Calculated properties

At the r²SCAN+rVV10 level, polar orthorhombic (Pca21) Hf0.5Zr0.5O2 with Sc on 3.12% of the cation sites and Ta on 3.12% of the cation sites (stress-free, one quasi-random Hf15Zr15ScTaO64 cell) (remark: not checked against measurements) shows an arithmetic mean of the Voigt and Reuss bulk moduli of 218 GPa and a VRH shear modulus of 115 GPa. At the ωB97X-D3(BJ) level, gaseous B(OEt)3 (name: triethoxyborane (TEB)) shows a zero-point energy of 6.000 eV. At the hybrid DFT (HSE06) level, hydrogen at an interstitial site paired with hydrogen at an interstitial site in HfZrO<sub>4</sub> (Pc) (ordered alloy, ground-state structure in each charge state) (remark: the pair may not be bound; not checked against measurements) shows a (+2/0) charge transition level above the VBM at -1.5% hydrostatic volume change of 3.827 eV, a (+2/0) charge transition level above the VBM at +1.5% hydrostatic volume change of 3.817 eV, a Fermi level above E<sub>V</sub> at which the stable charge state changes between +2 and 0, with -2% biaxial strain in the (001) plane of 3.850 eV, a Fermi level above E<sub>V</sub> at which the stable charge state changes between +2 and 0, with +2% biaxial strain in the (001) plane of 3.791 eV, a (+2/0) charge transition level above the VBM at -1% strain under uniaxial stress along [100] of 3.791 eV and a (+2/0) charge transition level above the VBM at +1% strain under uniaxial stress along [100] of 3.838 eV. At the r²SCAN+rVV10 level, La-substituted polar orthorhombic Hf<sub>0.5</sub>Zr<sub>0.5</sub>O<sub>2</sub> with La on 6.25% of cation sites and 1.56% of the O sites vacant to compensate it ((001) film, ε<sub>xx</sub> = ε<sub>yy</sub> = -2%, single SQS cell (Hf<sub>15</sub>Zr<sub>15</sub>La<sub>2</sub>O<sub>63</sub>), lowest unconstrained switching pathway found, 32 f.u. switched) shows an average volume per cation in the transition-state structure of 33.16 Å³ and a calculated E<sub>g</sub> (at the transition state) of 4.21 eV.